amorphous SiO2 with 2.1 OSiMe3 and 2.1 OH per nm², band of the antisymmetric Si-C stretch of CH3 bonded to Si (mixed with the rock of CH3 bonded to Si; 5 modes per cell), 1.5 nm² cell | DFT (PBEsol) (remark: one small patch, and a learned potential made the glass) | average interatomic distance in the bonds that stretch: 1.864 Å